Computed values

According to PBEsol, Ta3V3SiGe2 (space group P-62m) has a Poisson's ratio (Hill average) of 0.306, a longitudinal speed of sound in a polycrystal of 5.440 km/s, a transverse speed of sound in a polycrystal of 2.874 km/s and an elastic Debye temperature of 390.2 K.

According to r²SCAN, Si substituting for Ge (4-fold site) in La2Rh4ZnGe3 (space group C222) (1 in 9) has a substitution energy of -0.28 eV.

At the SOGGA level, a (10-10)-oriented surface of intermetallic Sr2CaAg3 (space group P-3m1) (4.6 Å thin film) shows a work function of 2.49 eV.

At the HSE06 level, intermetallic PdNi3 (space group R-3m) (remark: doubtful: it includes the strain energy of another functional's geometry) shows an energy of formation of -0.11 eV/atom.